First-principles data

r2SCAN meta-GGA gives the niobium tungsten iridium oxide NbWIrO$_{9}$ in P3 a density of states within about 0.4 eV of the Fermi level of 0.325 states/eV per atom.

SCAN+rVV10 predicts that a zinc-on-indium substitution (Zn$_{In}$) (6-fold site) in indium sulfide In$_{3}$S$_{4}$ in I4$_{1}$/amd (1 out of 12) has a density of states within about 0.4 eV of the Fermi level of 0.275 states/eV per atom.

DFT (PBEsol) gives Ag substituting for Au (14-fold site) in BaAu8Zn4 in C2/m (1 in 16) a density of states within about 0.4 eV of the Fermi level of 0.310 states/eV per atom.

r²SCAN+SOC predicts that a neutral missing germanium atom (V$_{Ge}$) in calcium gold tin germanide Ca$_{3}$AuSn$_{3}$Ge$_{2}$ in P31m (27 atoms per supercell) has a density of states within about 0.4 eV of the Fermi level of 0.363 states/eV per atom.

DFT (PBEsol) predicts that BaPt3As in C2/c has a density of states within about 0.4 eV of the Fermi level of 0.452 states/eV per atom.

r²SCAN-L gives a neutral missing barium atom (V$_{Ba}$) (site 1 of 2) in barium iron tin oxide Ba$_{3}$Fe$_{2}$SnO$_{9}$ in P4/mmm (30 atoms per supercell) a density of states within about 0.4 eV of the Fermi level of 0.294 states/eV per atom and a largest spin moment on one atom of 2.820 μB.

DFT (PBEsol) predicts that a neutral C vacancy (next to 3 Al and 3 Ti) in Al4Ti3C6 in R-3m (52-atom cell) has a density of states within about 0.4 eV of the Fermi level of 0.193 states/eV per atom.

SOGGA predicts that Ca2SnBi4 in I4/mmm has a density of states within about 0.4 eV of the Fermi level of 0.483 states/eV per atom.

MS-B86bl gives an antimony-on-tin substitution (Sb$_{Sn}$) (site 1 of 2) in GdRu$_{4}$Sn$_{6}$ intermetallic in I$\bar{4}$2m (16.7% Sb substitution) (remark: doubtful: the average over energy may be far from the value at the Fermi level itself, and can even change the other way) a density of states within about 0.4 eV of the Fermi level of 0.243 states/eV per atom.

HSE06 hybrid DFT predicts that Sc$_{5}$Sn$_{3}$ intermetallic in P6$_{3}$/mcm has a density of states within about 0.4 eV of the Fermi level of 0.481 states/eV per atom.

HSE06 hybrid DFT predicts that a neutral Ti vacancy (next to 4 Cu and 4 Ru) in Ti3RuCu2 in P4/mmm (24-atom cell) has a density of states within about 0.4 eV of the Fermi level of 0.494 states/eV per atom, a spin polarisation near the Fermi level of -5.20 % and a largest spin moment on one atom of 1.157 μB.

MS-B86bl predicts that a neutral Ir vacancy in Hf5IrGa2 in Fmmm (32-atom cell) has a density of states within about 0.4 eV of the Fermi level of 0.933 states/eV per atom.